Computed values

When substitutional S on the Al sublattice at the Σ3 (112)/[1-10] STGB in L1_2 Al3Sc (substitutional at an Al site 0.4 Å from the GB plane, one solute per 1.64 nm²) is calculated with r²SCAN (remark: not checked against measurements), the energy change on moving the solute from a substitutional site in bulk Al3Sc to the segregation site is -1.53 eV.

We ran RPBE on Sc-for-Al substitution at the CSL interface of Al3Sc(111) and N-terminated TiN(111) (TiN strained -3.4% and -3.4% to fit a 1:4 surface-cell match at 0°, antisite density one per 0.87 nm²) (remark: not checked against measurements; an idealized interface, with no sites tried inside the TiN) and found that its minimum segregation energy over all sites, relative to a substitutional site in bulk Al3Sc (negative if bound) is -1.54 eV.

We ran r²SCAN on the Al3Sc(111)/O-terminated α-quartz SiO2(0001) coincidence interface with Ti substituted on Al sites (solute occupying the most open Al site, one per 0.87 nm², surface cells matched 3:4, rotated by 30°, SiO2 strained 1.7% and 1.7%) (remark: not checked against measurements; an idealized interface, with no sites tried inside the SiO2; the partner has distorted; a lower structure may exist) and found that its energy change on moving the solute from a substitutional site in bulk Al3Sc to the segregation site is 0.15 eV.